monoclinic Rb2CsKAg4Te4 (space group C2/m, #12) by vdW-DF3-opt1 (remark: doubtful: it includes the strain energy of another functional's geometry) → E_mix (ref. RbKAg2Te2 and RbCsAg2Te2, both P-3m1) 8.180 meV/atom